Calculations on the neutral nickel vacancy (site 1 of 4) in FeNi9Zn2 in #123 (pure-element reservoirs, 48-atom supercell) with DFT (r2SCAN) yield a defect formation energy of 1.84 eV.

With hybrid DFT (HSE06), we obtain for a neutral gold-on-zinc antisite in Zr3PtNiAuZn3 in #143 (pure-element reservoirs, 27-atom supercell) (remark: doubtful: it includes the strain energy of another functional's geometry) a defect formation energy of 0.00 eV.

With BEEF-vdW, we obtain for a neutral I vacancy (site 2 of 2) in GaI2 in C2 (48-atom cell, I-rich) (remark: doubtful: it includes the strain energy of another functional's geometry) a defect formation energy of 1.96 eV.

With TPSS, we obtain for a neutral hydrogen interstitial in Ba2SeH2 in #164 (pure-element reservoirs, 30-atom supercell) (remark: doubtful: it includes the strain energy of another functional's geometry) a defect formation energy of 1.74 eV.

Calculations on the neutral rhodium vacancy in ZrRhNiIn in #216 (pure-element reservoirs, 32-atom supercell) with DFT (PBEsol) yield a defect formation energy of 1.21 eV.

Calculations on the neutral lanthanum vacancy (next to 4 Ag, 8 La and 1 Sr) in SrLa2Ag in #99 (pure-element reservoirs, 32-atom supercell) with hybrid DFT (HSE06) (remark: doubtful: it includes the strain energy of another functional's geometry) yield a defect formation energy of 1.29 eV.

Calculations on a neutral aluminum-on-hafnium antisite (next to 4 Al and 8 Hf) in ordered Hf3In0.5Al0.5 in #123 (pure-element reservoirs, 32-atom supercell) with SevenNet-l3i5 (machine-learned potential) yield a defect formation energy of -0.55 eV.

Calculations on a neutral tungsten-on-tantalum antisite in TaNb3W2C3 in #156 (pure-element reservoirs, 36-atom supercell) with DFT (LDA) (remark: doubtful: it includes the strain energy of another functional's geometry) yield a defect formation energy of 0.97 eV.

With hybrid DFT (HSE06), we obtain for a neutral Ga vacancy in Rh5Ga2Ge in Pbam (32-atom cell, from the pure elements) (remark: doubtful: it includes the strain energy of another functional's geometry) a defect formation energy of 3.90 eV.

With DFT (r2SCAN), we obtain for the neutral germanium vacancy in W2Mo2GeSi7 in #99 (pure-element reservoirs, 48-atom supercell) a defect formation energy of 1.95 eV.

Calculations on the neutral tin vacancy in PMCA copper zinc tin sulfide (pure-element reservoirs, 32-atom supercell) with DFT (PBEsol) yield a defect formation energy of 3.24 eV.

Calculations on the neutral iodine vacancy (next to 3 K and 3 Rb) in RbK2I3 in #164 (pure-element reservoirs, 24-atom supercell) with PET-OMat-S (machine-learned potential) yield a defect formation energy of 3.44 eV.

Calculations on the neutral copper interstitial in Ag2MnGeS4 in #82 (pure-element reservoirs, 32-atom supercell) with PET-OMat-S (machine-learned potential) yield a defect formation energy of 1.14 eV.

With MACE-MPA-0 (machine-learned potential), we obtain for a neutral silicon-on-germanium antisite (site 12 of 13) in ordered Sn0.125Ge0.8125Si0.0625 in #156 (pure-element reservoirs, 48-atom supercell) a defect formation energy of 0.10 eV.

Calculations on a neutral Ti interstitial in TiSn3S8 in R-3m (24-atom cell, from the pure elements) with DFT (r2SCAN) (remark: doubtful: a label or description may not fit the structure that was computed) yield a defect formation energy of -3.31 eV.

With DFT (r2SCAN), we obtain for a neutral germanium-on-silicon antisite in ordered Sn0.125Ge0.75Si0.125 in #38 (pure-element reservoirs, 32-atom supercell) a defect formation energy of -0.08 eV.

With r²SCAN+rVV10, we obtain for the neutral palladium vacancy (4-fold site) in PdAgO2 in #10 (pure-element reservoirs, 24-atom supercell) (remark: doubtful: it includes the strain energy of another functional's geometry) a defect formation energy of 3.03 eV.

With hybrid DFT (HSE06), we obtain for a neutral O interstitial in Fe4RhPt in F-43m (24-atom cell, from the pure elements) (remark: doubtful: it includes the strain energy of another functional's geometry) a defect formation energy of 0.52 eV.

Calculations on the neutral indium vacancy (site 3 of 4) in In7NP6 in #44 (pure-element reservoirs, 28-atom supercell) with r²SCAN+D3(BJ) yield a defect formation energy of 4.87 eV.

With DFT (PBEsol), we obtain for the neutral yttrium vacancy in Y3NiGa3Si2 in #157 (pure-element reservoirs, 27-atom supercell) a defect formation energy of 3.31 eV.

Calculations on the neutral germanium vacancy in ordered Sn0.25Ge0.75Te in #160 (pure-element reservoirs, 32-atom supercell) with SevenNet-l3i5 (machine-learned potential) yield a defect formation energy of 0.25 eV.

Calculations on a neutral silicon-on-molybdenum antisite in MoSi2C3 in #186 (pure-element reservoirs, 48-atom supercell) with optB88-vdW (remark: doubtful: it includes the strain energy of another functional's geometry) yield a defect formation energy of -0.47 eV.

With DFT (LDA), we obtain for a neutral In vacancy (site 3 of 3) in In3GaAl4As8 in Cm (32-atom cell, from the pure elements) (remark: doubtful: it includes the strain energy of another functional's geometry) a defect formation energy of 3.55 eV.

With hybrid DFT (HSE06), we obtain for the neutral copper vacancy (site 1 of 3) in CaCu12 in #12 (in the calcium-rich limit, using a cell of 26 atoms) (remark: doubtful: it includes the strain energy of another functional's geometry) a defect formation energy of 0.78 eV.